Simulation summary

Crystal	System	Method	Remark	Result
second transition state in the aqueous cleavage of the Si-O bond of Si(CH=CH2)(CH3)2-OSiH3 (a cluster model of a silylated oxide or low-k film) by water (helped by H3PO4)	3 further explicit waters, etchant at 1 mol/L, associative path; at this point: Si-O breaks and 2 H transfers	B3LYP-D4/C-PCM	-	Si–O(leaving group) distance 2.262 Å; magnitude of the imaginary wavenumber 80 cm⁻¹
first intermediate in the aqueous cleavage of the Si-O bond of SiF3-OSi(OH)3 (a cluster model of SiO2) by water (helped by F⁻)	3 further explicit waters, etchant at 1 mol/L, associative path; at this point: adduct	B3LYP-D4/C-PCM	-	Si–O(leaving group) distance 1.658 Å
the second intermediate in the aqueous cleavage of the Si-O bond of SiF3-OAl(OH)3⁻ (a cluster model of a silicate of Al) by HF2⁻	3 further explicit waters, etchant at 1 mol/L, associative path; at this point: adduct	B3LYP-D4/C-PCM	continuum solvation is poor at so high a charge	Si–O(leaving group) distance 1.826 Å
first intermediate on the reaction profile for Si-O bond breaking in water with H3PO4 as the etchant (SiO2 represented by the SiF3-OSi(OH)3 cluster)	6 further explicit waters, etchant at 1 mol/L, associative path; at this point: adduct	B3LYP-D4/C-PCM	-	Si–O(leaving group) distance 1.630 Å